Cs2RbNbSe4 [#19] was studied in HSEsol, where its net spin moment equals 0.00 Bohr magnetons per atom.
Within r²SCAN, Zr3Ti3MnSb2 [#189] is found to have a net spin moment of 0.00 Bohr magnetons per atom.